Computed values

## rutile SnO₂, cobalt-for-tin substitution (CoSn), charge 0, spin 1/2, about D2h symmetry, nucleus: O with 1 Co at 1.92 Å and 2 Sn at 2.11 Å, 1.92 Å from the atom with the most spin, mean of 2 alike
HSE06 hybrid DFT results
smallest-magnitude principal value of the ¹⁷O hyperfine tensor: 0.08 MHz
¹⁷O principal hyperfine coupling constant (middle by magnitude): 19.5 MHz
principal component of A(¹⁷O) with the largest absolute value: -25.8 MHz
A_iso^core(¹⁷O): 0.35 MHz

## Al2O3 on 4H-SiC(0001), O atom (bonded to 4 Al at 1.87 to 2.20 Å; 4.7 Å from the defect's centre; 4.0 Å into the amorphous Al2O3 from the interface at the C face (000-1) of 4H-SiC) at an O vacancy (charge +2; 1.8 Å into the amorphous Al2O3 from the interface at the C face (000-1) of 4H-SiC) in a stack
HSE06 hybrid DFT results
remark: one small model of the interface; includes a wider rearrangement of the stack; atoms move off their sites
ground-state IAO charge of O: -0.85 e

## gaseous GaCl3(NMe3), name: trichloro(trimethylamine)gallium
binary-encounter-Bethe (BEB) theory on G0W0 levels//ωB97X-D3(BJ) results
remark: not checked against measurements
electron-impact total ionization cross section (TICS) at 12 eV: 0.459 Å²
electron-impact total ionization cross section (TICS) at 15 eV: 3.07 Å²
electron-impact total ionization cross section (TICS) at 20 eV: 8.45 Å²
electron-impact total ionization cross section (TICS) at 30 eV: 16.0 Å²
electron-impact total ionization cross section (TICS) at 50 eV: 22.2 Å²
electron-impact total ionization cross section (TICS) at 70 eV: 23.5 Å²

## ZrC (space group #225), palladium impurity atoms dissolved, rich limits set by the pure elements or spontaneous vacancies, ignoring other compounds
RPBE on r²SCAN geometries results
remark: not checked against measurements
equilibrium Ea for interstitial diffusion from the ground-state site, Zr-rich: 5.31 eV
equilibrium Ea for interstitial diffusion from the ground-state site, C-rich: 4.44 eV

## monoclinic HfO₂ (space group #14), titanium–fluorine complex (TiHf–FO), on the O site with 3 Hf neighbours at a mean 2.08 Å, net spin 1 μB at charge 0 and 2 μB at charge -1
DD-r²SCAN results
remark: the host also self-traps holes; such values missed their lab check
vertical PL energy, valence band hole captured by the defect at q = -1: 4.25 eV
vertical photoionization energy for hole emission from charge state 0: 6.26 eV

## bixbyite In₂O₃, arsenic-for-oxygen substitution (AsO), charge +1, As relaxed off the site
r²SCAN + T-matrix results
remark: not checked against measurements; the defect's scattering is probably a little low; a charged defect's resonance can depend on the cell's size
lowest phonon scattering resonance frequency (sharp or broad) from phase-shift analysis: 2.1 THz

## monoclinic ZrO2 (space group P21/c), Al on Zr's site next to Ta on Zr's site, charge +1, spin 1/2, about C1 symmetry, nucleus: Al with 6 O at 1.85 to 2.07 Å, part of the defect, 2.07 Å from the atom with the most spin
r²SCAN on HSE06 geometries results
remark: a lower, rearranged state exists; the sign means little, as η is near 1
²⁷Al CQ: -5.51 MHz

## 3/4-ML F-covered GaN(0001) (ML = one F per top Ga), ligand transfer F* + SiCl4 → Cl* + SiFCl3, which hands Cl to a top Ga atom (originally bonded to 3 N and 3 F), 1.40 nm² cell
transition-state theory on rev-vdW-DF2//r²SCAN+rVV10 results
remark: r2SCAN+rVV10 missed its lab check on barriers; a higher saddle may lie on the way; a lower path may exist; other bonds change too; the polar slab has an unscreened field
log10 of the reaction rate per free site (s⁻¹) from the gas at 1 Torr and 350 °C: 4.3
log10(k/s⁻¹) from the adsorbed state at 150 °C: 10.2
log10(k/s⁻¹) from the adsorbed state at 250 °C: 10.5
log10(k/s⁻¹) from the adsorbed state at 350 °C: 10.7